Computed values

[vdW-DF3-opt2] tetragonal Ba4RbCs3As2Sb2 [No. 107] (remark: doubtful: it includes the strain energy of another functional's geometry): mixing energy relative to Cs2Ba2AsSb and Rb2Ba2AsSb in the P4mm structure = 0.222 meV per atom